Relaxed structures from a DFT study of Al on Si's site near the interface of SiO2 on the polar faces of 4H-SiC

They can include metastable forms and reference structures, such as a clean host or a free molecule. Learned potentials proposed many of the starting structures, and made any amorphous part.

A periodic cell (AlC182H16O126Si239, net moment 1 μB), relaxed in HSE06:
564
Lattice="10.6704 11.089 0 -11.524 11.089 0 -0.8096 0.6209 25.9901" pbc="T T T"
C 4.052 4.619 0.508
C 3.622 15.723 0.516
C 3.163 7.626 0.63
C 2.733 18.716 0.639
C 0.97 5.302 0.734
C 6.09 6.832 0.683
C -4.949 6.863 0.716
C -2.828 9.027 0.713
C 8.301 9.123 0.681
C -3.564 12.125 0.744
C 7.532 12.156 0.749
C -6.591 12.719 0.658
C 4.506 12.724 0.66
C 0.531 16.375 0.72
C -2.221 17.03 0.746
C 1.887 2.385 0.775
C -1.084 3.06 0.803
C -1.915 6.07 0.817
C 0.181 8.285 0.817
C -5.796 9.815 0.793
C 5.311 9.817 0.793
C -8.778 10.568 0.773
C 2.32 10.558 0.773
C -0.671 11.188 0.778
C 10.436 11.223 0.776
C 1.458 13.465 0.775
C -1.506 14.109 0.793
C -4.502 14.971 0.785
C 6.599 14.987 0.792
C -0.244 19.402 0.812
Si 2.754 5.851 1.175
Si -7.899 13.986 1.242
Si 3.199 13.982 1.247
Si 2.328 16.949 1.19
Si -6.225 8.087 1.344
Si 4.877 8.078 1.335
Si -4.067 10.319 1.284
Si 7.042 10.341 1.28
Si -5.8 16.222 1.297
Si 5.304 16.221 1.307
Si 0.607 3.583 1.398
Si -2.363 4.323 1.401
Si -0.226 6.582 1.449
Si -3.247 7.319 1.361
Si 1.895 8.814 1.351
Si -1.118 9.489 1.39
Si -7.063 11.044 1.374
Si 4.039 11.039 1.373
Si 1.034 11.742 1.394
Si -10.063 11.761 1.394
Si -4.933 13.256 1.363
Si 6.167 13.273 1.365
Si 0.173 14.652 1.402
Si -2.798 15.352 1.403
Al -3.701 18.466 1.378
Si 1.471 19.922 1.358
Si -1.552 20.62 1.384
Si -1.892 12.429 1.51
Si 9.206 12.463 1.51
Si -0.628 17.72 1.463
C 2.753 5.842 3.129
C 2.32 16.932 3.133
C -3.224 7.318 3.241
C -6.223 8.072 3.225
C 4.882 8.071 3.223
C 1.907 8.803 3.238
C -4.065 10.31 3.2
C 7.035 10.313 3.203
C 4.036 11.035 3.25
C -4.93 13.238 3.246
C 6.165 13.241 3.248
C -7.902 13.986 3.169
C 3.192 13.986 3.171
C -5.794 16.199 3.202
C 5.297 16.2 3.205
C 1.477 19.897 3.242
C 0.62 3.61 3.274
C -2.363 4.358 3.272
C -0.221 6.57 3.3
C -1.099 9.517 3.269
C -7.062 11.036 3.251
C -10.054 11.76 3.272
C 1.041 11.754 3.27
C -1.922 12.471 3.341
C 9.176 12.48 3.344
C 0.19 14.697 3.271
C -2.788 15.441 3.266
C -0.651 17.665 3.298
C -3.634 18.402 3.326
C -1.524 20.615 3.269
Si 2.343 4.127 3.826
Si 4.452 6.341 3.827
Si -4.507 8.57 3.842
Si -6.215 14.479 3.849
Si 1.914 15.212 3.828
Si 4.02 17.431 3.831
Si 0.21 1.897 3.929
Si -0.653 4.843 3.899
Si -3.662 5.594 3.861
Si 1.5 7.07 3.855
Si -1.517 7.8 3.895
Si 6.599 8.566 3.85
Si -7.492 9.309 3.874
Si 3.611 9.303 3.869
Si 0.62 10.021 3.886
Si -2.373 10.745 3.907
Si 8.724 10.753 3.908
Si -5.354 11.517 3.869
Si 5.746 11.515 3.869
Si -8.339 12.27 3.864
Si 2.759 12.264 3.863
Si -0.217 12.98 3.928
Si -3.227 13.717 3.898
Si 7.871 13.723 3.897
Si 4.881 14.475 3.851
Si -1.082 15.932 3.896
Si -4.086 16.689 3.87
Si 1.071 18.166 3.862
Si -1.95 18.902 3.913
Si 0.188 21.12 3.889
C 2.344 4.126 5.736
C -3.657 5.595 5.75
C 4.455 6.343 5.732
C 1.494 7.072 5.75
C -4.509 8.565 5.739
C -6.212 14.468 5.748
C 4.884 14.47 5.748
C 1.915 15.214 5.736
C 4.025 17.432 5.732
C 0.201 1.898 5.801
C -0.655 4.849 5.775
C -1.514 7.805 5.775
C 6.585 8.57 5.751
C -7.491 9.305 5.765
C 3.607 9.303 5.763
C 0.621 10.028 5.778
C -2.374 10.752 5.784
C 8.724 10.755 5.787
C -5.355 11.505 5.758
C 5.742 11.507 5.759
C -8.34 12.262 5.764
C 2.756 12.261 5.763
C -0.227 12.985 5.799
C -3.227 13.718 5.775
C 7.869 13.721 5.776
C -1.083 15.94 5.773
C -4.083 16.674 5.762
C 1.067 18.162 5.752
C -1.929 18.901 5.791
C 0.195 21.121 5.781
Si 0.641 3.629 6.383
Si -2.37 4.36 6.375
Si 2.765 5.844 6.384
Si -0.215 6.577 6.372
Si -3.234 7.327 6.364
Si -6.214 8.067 6.374
Si 4.884 8.067 6.375
Si 1.909 8.796 6.39
Si -1.087 9.529 6.402
Si -4.083 10.276 6.399
Si 7.014 10.278 6.402
Si -7.061 11.027 6.394
Si 4.037 11.025 6.392
Si -10.042 11.759 6.407
Si 1.055 11.755 6.405
Si -1.946 12.482 6.389
Si 9.152 12.484 6.389
Si -4.94 13.226 6.38
Si 6.158 13.226 6.38
Si -7.911 13.982 6.389
Si 3.185 13.98 6.389
Si 0.212 14.718 6.383
Si -2.798 15.448 6.38
Si -5.795 16.198 6.366
Si 5.301 16.2 6.363
Si 2.336 16.932 6.386
Si -0.642 17.669 6.379
Si -3.659 18.415 6.362
Si 1.48 19.889 6.393
Si -1.511 20.623 6.409
C -0.211 6.582 8.246
C -3.236 7.333 8.238
C -5.799 16.201 8.247
C 5.299 16.202 8.244
C -3.662 18.422 8.239
C 0.646 3.629 8.259
C -2.366 4.358 8.251
C 2.76 5.842 8.281
C -6.211 8.065 8.266
C 4.886 8.064 8.269
C -9.19 8.798 8.281
C 1.907 8.797 8.28
C -1.086 9.535 8.283
C -4.083 10.28 8.288
C 7.015 10.282 8.292
C -7.062 11.022 8.288
C 4.035 11.021 8.287
C -10.044 11.761 8.295
C 1.053 11.759 8.293
C -1.947 12.479 8.258
C 9.15 12.481 8.26
C -4.943 13.216 8.261
C 6.154 13.216 8.261
C -7.91 13.975 8.287
C 3.187 13.975 8.286
C 0.219 14.717 8.258
C -2.791 15.445 8.255
C 2.333 16.931 8.281
C -0.636 17.67 8.252
C -1.511 20.627 8.29
Si -1.056 3.106 8.849
Si -1.934 6.116 8.824
Si -4.532 14.947 8.836
Si 6.565 14.947 8.835
Si -2.361 17.205 8.826
Si 1.054 5.347 8.911
Si -4.933 6.832 8.888
Si -7.908 7.566 8.917
Si 3.189 7.566 8.917
Si 0.199 8.301 8.901
Si -2.801 9.046 8.903
Si -5.789 9.785 8.922
Si 5.309 9.784 8.923
Si -8.765 10.524 8.917
Si 2.333 10.522 8.915
Si -11.761 11.268 8.911
Si -0.664 11.266 8.908
Si -3.65 12.007 8.916
Si 7.448 12.008 8.918
Si -6.641 12.742 8.941
Si 4.456 12.741 8.94
Si -9.613 13.491 8.926
Si 1.484 13.49 8.924
Si -1.482 14.194 8.85
Si -7.49 15.698 8.919
Si 3.607 15.697 8.918
Si 0.627 16.435 8.913
Si -5.359 17.921 8.889
Si -0.228 19.39 8.904
Si -3.227 20.135 8.905
C -1.043 3.094 10.708
C -1.934 6.121 10.67
C -1.47 14.181 10.708
C -4.541 14.936 10.685
C 6.556 14.937 10.683
C -2.361 17.21 10.672
C 1.052 5.343 10.818
C -4.931 6.831 10.783
C -7.904 7.567 10.82
C 3.193 7.567 10.82
C 0.194 8.295 10.789
C -2.802 9.045 10.795
C -5.788 9.784 10.824
C 5.309 9.784 10.825
C -8.769 10.524 10.803
C 2.328 10.524 10.802
C -11.765 11.276 10.8
C -0.668 11.274 10.797
C -3.646 12.012 10.824
C 7.452 12.013 10.825
C -9.615 13.499 10.829
C 1.482 13.499 10.828
C -7.486 15.698 10.823
C 3.612 15.698 10.822
C 0.626 16.43 10.819
C -5.358 17.919 10.784
C -0.232 19.384 10.791
C -3.228 20.134 10.797
C -6.644 12.739 10.867
C 4.453 12.739 10.867
Si -2.365 4.355 11.089
Si -2.791 15.443 11.089
Si -5.326 5.093 11.386
Si -0.258 6.561 11.394
Si -3.215 7.299 11.385
Si -9.2 8.799 11.417
Si 1.897 8.799 11.416
Si -1.084 9.542 11.392
Si -4.077 10.28 11.437
Si 7.02 10.28 11.438
Si -10.052 11.765 11.407
Si 1.045 11.764 11.405
Si -4.918 13.254 11.449
Si 6.179 13.254 11.449
Si -5.753 16.182 11.386
Si -0.684 17.65 11.396
Si -3.642 18.388 11.386
Si -1.511 20.632 11.394
Si -1.51 1.427 11.453
Si 0.604 3.622 11.455
Si 2.764 5.843 11.452
Si -6.196 8.06 11.462
Si 4.901 8.06 11.462
Si -7.075 10.999 11.479
Si 4.022 10.998 11.478
Si -1.937 12.514 11.452
Si -7.923 13.991 11.5
Si 3.174 13.99 11.498
Si 0.177 14.71 11.456
Si 2.338 16.932 11.452
C -2.359 4.337 12.811
C -2.785 15.426 12.812
C -5.28 5.081 13.264
C -0.286 6.531 13.293
C -3.197 7.268 13.278
C -9.22 8.796 13.29
C 1.877 8.795 13.289
C -1.082 9.557 13.259
C -4.078 10.28 13.325
C 7.019 10.28 13.324
C -10.048 11.767 13.262
C 1.048 11.766 13.26
C -5.706 16.17 13.265
C -0.713 17.619 13.295
C -3.623 18.357 13.28
C -1.508 20.646 13.261
C -1.515 1.453 13.427
C 0.563 3.626 13.406
C 2.784 5.859 13.355
C -6.179 8.055 13.402
C 4.918 8.055 13.402
C -7.078 10.98 13.401
C 4.019 10.98 13.4
C -1.942 12.54 13.425
C -4.903 13.267 13.379
C 6.193 13.267 13.379
C 0.136 14.714 13.406
C 2.357 16.947 13.354
C -7.942 14.011 13.46
C 3.154 14.011 13.459
Si -0.905 4.792 13.84
Si -3.46 5.436 13.786
Si -1.502 7.813 13.84
Si -1.331 15.881 13.84
Si -3.886 16.524 13.787
Si -1.929 18.902 13.841
Si -2.742 2.881 13.87
Si -6.543 6.298 13.916
Si 4.555 6.298 13.917
Si 1.42 7.071 13.89
Si -10.48 10.046 13.88
Si 0.617 10.045 13.877
Si -2.369 10.774 13.924
Si 8.728 10.775 13.925
Si -3.169 13.969 13.869
Si 0.994 18.16 13.89
Si 0.224 1.873 13.989
Si 2.245 4.197 14.038
Si -4.434 8.526 13.955
Si 6.663 8.526 13.955
Si -7.543 9.215 14.03
Si 3.554 9.214 14.029
Si -5.355 11.519 13.963
Si 5.742 11.519 13.961
Si -8.364 12.236 13.959
Si 2.733 12.236 13.957
Si -0.204 12.962 13.987
Si -6.176 14.504 13.957
Si 4.921 14.504 13.956
Si 1.818 15.285 14.037
C -2.379 4.407 15.127
C -2.805 15.494 15.128
H 1.259 7.143 15.337
H 0.835 18.23 15.338
O -6.307 6.163 15.544
O 4.792 6.161 15.545
O -1.559 7.943 15.47
O -10.429 10.214 15.524
O 0.667 10.213 15.521
O -1.986 19.032 15.471
O 0.426 1.657 15.649
O -4.106 8.56 15.585
O 6.991 8.561 15.585
O -7.774 8.94 15.647
O 3.321 8.938 15.646
O -2.363 10.511 15.554
O 8.735 10.512 15.554
O -5.462 11.534 15.579
O 5.636 11.531 15.577
O -8.574 12.116 15.588
O 2.521 12.116 15.586
O -0.004 12.746 15.647
O -6.013 14.719 15.587
O 5.083 14.72 15.585
O 1.988 4.486 15.653
O 1.56 15.575 15.653
Si -2.611 9.001 16.119
Si -3.038 20.092 16.119
H -2.396 4.448 16.212
Si -9.997 11.632 16.213
Si 1.097 11.632 16.21
H -2.822 15.535 16.213
Si -6.344 16.003 16.513
Si 4.753 16.005 16.512
H -0.703 1.769 17.079
Si 2.395 5.136 17.089
O 2.438 6.75 17.084
Si -8.028 8.247 17.106
Si 3.069 8.247 17.105
Si -5.311 11.839 17.142
Si 5.787 11.845 17.138
H -1.133 12.854 17.082
Si 1.968 16.227 17.087
O 2.009 17.841 17.083
O -4.08 12.862 17.326
O 7.02 12.867 17.316
O -7.65 15.659 17.398
O 3.446 15.663 17.397
O -4.834 5.279 17.647
O -2.35 8.945 17.686
O -6.643 12.554 17.739
O 4.455 12.567 17.726
O -5.262 16.366 17.651
O -2.778 20.036 17.686
O -6.573 8.189 17.792
O 4.524 8.193 17.791
O -9.877 11.492 17.814
O 1.214 11.493 17.81
O -1.084 1.555 17.94
O -5.041 10.408 17.861
O 6.052 10.415 17.864
O -1.511 12.641 17.944
O -9.024 9.097 18.058
O 2.069 9.097 18.053
O 1.503 4.591 18.322
O 1.076 15.686 18.323
Si -2.922 13.246 18.383
Si 8.176 13.252 18.376
O -2.39 3.785 18.501
O -2.818 14.868 18.508
Si -5.529 9.071 18.636
Si 5.564 9.076 18.637
O -2.155 6.484 18.71
O -2.592 17.569 18.7
Si -2.716 7.99 18.931
Si -9.624 10.32 18.932
Si 1.466 10.319 18.926
Si -3.145 19.077 18.928
O -4.326 8.072 19.035
O -4.754 19.17 19.04
Si -6.981 13.307 19.137
Si 4.116 13.313 19.127
Si -5.229 5.043 19.241
Si -5.66 16.127 19.244
O -8.542 13.695 19.27
O 2.554 13.698 19.264
O -6.053 14.575 19.412
O 5.04 14.582 19.41
Si -2.411 5.075 19.481
Si -2.843 16.164 19.478
Si 1.878 3.712 19.645
O 0.058 10.019 19.646
Si 1.455 14.804 19.642
H -6.276 5.944 19.713
H -6.708 17.027 19.716
O -0.362 21.11 19.653
O -3.349 12.549 19.78
O 7.742 12.557 19.771
O -6.24 9.556 19.987
O 4.848 9.558 19.987
O -3.886 5.231 20.125
O 2.498 10.665 20.145
O -4.316 16.319 20.128
O 0.522 3.009 20.181
O -8.59 10.657 20.154
O 0.099 14.106 20.185
O -2.064 8.603 20.26
O -6.571 12.253 20.28
O 4.525 12.253 20.262
O -2.477 19.676 20.255
O -1.322 4.849 20.644
O -1.75 15.947 20.641
Si -7.042 10.766 20.666
Si 4.044 10.772 20.656
Si -1.01 9.689 20.811
Si -1.442 20.779 20.806
O 2.431 4.654 20.871
O 2.01 15.743 20.872
Si -0.519 3.596 21.287
O -1.846 10.981 21.314
O 9.233 10.974 21.296
Si -2.848 12.255 21.279
Si 8.238 12.255 21.271
Si -0.946 14.695 21.282
O -1.557 2.455 21.73
O -1.982 13.555 21.732
O 1.056 6.691 21.764
O 0.648 17.796 21.753
O -0.238 9.008 22.061
O -0.673 20.102 22.065
Si 1.654 5.239 22.174
O -6.576 10.682 22.216
O 4.494 10.702 22.208
O -4.172 12.029 22.207
O 6.909 12.035 22.19
Si 1.234 16.338 22.168
O 0.41 4.213 22.482
O -0.022 15.324 22.48
Si -0.217 18.73 22.749
Si 0.2 7.634 22.762
Si 5.612 11.535 23.05
Si -5.47 11.525 23.064
O -1.121 6.795 23.225
O -1.532 17.86 23.197
O 2.533 5.479 23.51
O 2.1 16.584 23.513
O -6.297 12.648 23.848
O 4.798 12.664 23.843
O 1.153 7.927 24.041
O 0.716 19.012 24.045
O -2.269 4.472 24.13
O -2.663 15.509 24.103
O -7.386 14.787 24.241
O 3.682 14.789 24.244
O -1.338 2.047 24.336
O -6.032 5.995 24.328
O -7.17 8.186 24.289
O -4.429 8.24 24.305
O 3.937 8.192 24.254
O -4.923 10.646 24.291
O 6.152 10.635 24.26
O -1.769 13.089 24.329
O -6.449 17.085 24.303
O -4.824 19.328 24.344
O -2.811 21.488 24.324
O -8.723 10.12 24.353
O 2.39 10.122 24.35
O -2.38 10.352 24.359
O 0.006 11.233 24.353
O -11.096 11.261 24.352
O -8.893 12.676 24.382
O 2.198 12.674 24.388
Si -1.888 16.909 24.433
Si -1.504 5.883 24.494
Si -7.839 16.26 24.612
Si 3.245 16.262 24.619
Si -5.788 7.514 24.84
Si 5.307 7.516 24.837
Si -8.663 8.568 24.779
Si 2.449 8.565 24.769
Si -3.784 9.664 24.849
Si 7.317 9.704 24.848
Si -7.438 13.292 24.764
Si 3.653 13.292 24.766
Si -9.599 11.332 24.921
Si 1.504 11.32 24.923
Si -1.459 11.602 24.907
Si 9.63 11.642 24.901
Si -2.3 3.131 25.071
Si -2.723 14.174 25.064
O -0.098 5.67 25.313
O -0.511 16.771 25.312
O -2.538 6.773 25.377
O -4.08 13.217 25.357
O 7.022 13.241 25.361
O -2.915 17.779 25.377
H 0.993 3.014 25.671
H -0.648 8.858 25.714
H -6.633 10.448 25.69
H 4.474 10.451 25.69
H 0.569 14.092 25.671
H -5.279 15.577 25.681
H 5.821 15.591 25.688
H -1.069 19.971 25.708
